First-principles data

| Compound | Symmetry | System | Functional | Remark | Result |
|---|---|---|---|---|---|
| orthorhombic TiHf2NbO8 | Cmm2 | neutral Hf vacancy defect (Vac_Hf) (site 1 of 2), supercell of 24 atoms | OFR2 | doubtful: a missing or small moment may come from starting with too little spin, or none | density of states within about 0.4 eV of the Fermi energy 0.371 states/eV per atom; net spin magnetisation per cell 0.000 Bohr magnetons; largest local magnetic moment (spin contribution) 0.000 Bohr magnetons |
| triclinic Sr3Pt4Ga7 | P-1 | neutral Ga vacancy defect (Vac_Ga) (5-fold site), supercell of 28 atoms | MS1 | - | density of states within about 0.4 eV of the Fermi energy 0.416 states/eV per atom |
| monoclinic Nb4Ru5Ni | C2/m | (100) slab, 13.4 Å thick film | SG4 | - | density of states within about 0.2 eV of the Fermi energy 0.762 states/eV per atom |
| Ca2Cu3Ga | P63/mmc | neutral Ga vacancy, 36-atom cell | r2SCAN+SOC | - | density of states within about 0.4 eV of the Fermi energy 0.448 states/eV per atom |